Calculated properties

r²SCAN predicts that CoIrNbRu (Pmmm) (+0.8% biaxial strain in the (001) plane) (remark: without LO-TO splitting) has a highest zone-center phonon of 201 cm-1.
HSE06 predicts that Au<sub>2</sub>CoNiSn<sub>8</sub> (I4/mmm) has a density of states within about 0.4 eV of the Fermi level of 0.407 states/eV per atom, a highest zone-centre vibration of the computed cell of 168.3 cm⁻¹ and an energy of mixing from CoAuSn4 and NiAuSn4 in the P4/mmm structure of 0.804 meV/atom.